Calculated properties

Mo(Si) Σ3 (111)/[1-10] symmetric tilt grain boundary, bcc Mo host with Si at the boundary (one solute atom per 0.69 nm²) was studied in r2SCAN meta-GGA (remark: only its sign was checked against measurements), where its Rice-Wang change in the work of separation per solute atom (negative if embrittling) (solute at its most stable site on either fracture surface) equals -0.23 eV and its change in the work of separation per area (solute at its most stable site on either fracture surface) equals -0.05 J/m².